First-principles data

We ran DFT (r2SCAN) on AlGaNSb [R3m, #160] (remark: doubtful) and found that its electronic DOS in a window of about ±0.2 eV centered on the Fermi energy is 0.236 states/eV per atom and its Fermi velocity averaged over the Fermi surface is 9.628 10⁵ m/s.